Simulation summary

Crystal & Theory & Remark & Result \\
\hline
Co2FeSi(111)/Zr3Al3C5(0001) & r²SCAN+rVV10 & - & work of separation W_sep 3.29 J/m²; minimum interfacial distance 2.15 Å; CPD 1.96 eV \\
SnSb2Te4(0001)/GeS(100) & r²SCAN+rVV10 & - & work of separation W_sep 0.33 J/m²; minimum interfacial distance 3.63 Å; interface dipole -0.02 eV \\
Ca(111) coating on TiB(210) & r²SCAN+rVV10 & - & work of separation W_sep 2.07 J/m²; Wad (capped at 2γ_metal) 1.12 J/m²; wetting angle θ 0 deg; interfacial separation 2.26 Å \\
Y3Ge4(001)/WS2(0001) & r²SCAN+rVV10 & this method failed a lab check: work of separation & work of separation W_sep 0.72 J/m² \\